| Crystal | Case | Theory | Remark | Result |
|---|---|---|---|---|
| adsorbate-free cubic-phase TaN(100) with structural distortion | Cl atom (in ClSn; bonded to Sn, and to Ta of the surface) of reacted SnCl4 (split into Cl2Sn (on Ta) and 2 × Cl (on Ta)), areal coverage of 0.65 per square nanometer | r2SCAN+rVV10 | the thin slab distorts; the surface is metastable, as it has a lower form; other products may be lower | interatomic distance between bonded Cl and Sn atoms 2.79 Å; bond length between adsorbate Cl and surface Ta 2.48 Å; z coordinate relative to the highest non-hydrogen atom of the slab without adsorbate 1.9 Å |
| α-Al2O3 (0001) (hydroxylated, bridging OH: 15.3 nm⁻²) | Cl atom (bonded to Sn; accepting 2 H bonds from O; one of 2 alike) of intact adsorbed SnCl2, areal coverage of 0.73 per square nanometer | r2SCAN+rVV10 | - | interatomic distance between bonded Cl and Sn atoms 2.60 Å; shortest accepted hydrogen-bond distance r(H···A) with O as donor 2.23 Å; z coordinate relative to the highest non-hydrogen atom of the slab without adsorbate 2.7 Å |